Computed values

## ordered Hf0.5Ti0.5F4 [P2]
PBE+D3(BJ) results
atomic volume: 15 Å3/atom

## Mg2TiSiO6 [R3], (10-10) in-plane biaxial strain of +0.8%
LDA results
electron band mass: 2.03 m_e

## In3AlNSb3 [Pmm2]
PBE results
atomic volume: 29 Å3/atom

## MgCdNF [P3m1]
SevenNet-0 (machine-learned potential) results
minimum optical phonon frequency ω_min at the Γ point (imaginary modes negative): 56.27 cm⁻¹

## tungsten rhenium oxide (WReO6) [P4/mmm]
PET-OMAD-S (machine-learned potential) results
VRH shear modulus G: 126.3 GPa
VRH-averaged elastic modulus E: 322.5 GPa
νH: 0.276
speed of sound (longitudinal, polycrystalline): 7.548 km/s
transverse sound velocity vt of the polycrystalline aggregate: 4.197 km/s
θD from the mean sound velocity: 584.6 K

## ordered Hf0.5Zr0.5SSe, atomically thin sheet
r2SCAN results
E_vac − E_CBM: 5.2 eV

## TiSn2Se6, sheet, +3% uniaxial strain along a shortest lattice vector, other dimensions held
HSE06 results
ionization potential (IP): 6.4 eV

## wurtzite CdS [P6_3mc], (0001) in-plane biaxial strain of +1.5%
PBE results
strain perpendicular to the (0001) plane: -1.344 %

## HfSeTe [P-3m1]
PBE+D3(BJ) results
atomic volume: 27 Å3/atom

## ordered In0.25Ga0.75P [Cm]
LDA (VWN) results
computed direct band gap: 1.016 eV

## TiGeSiO6 [P2], under uniaxial strain of -3% in the [010] direction
PBEsol results
electron band mass: 2.80 m_e

## K2TeBr6 [Fm-3m], at 2 gigapascals
HSE06 results
computed direct band gap: 2.771 eV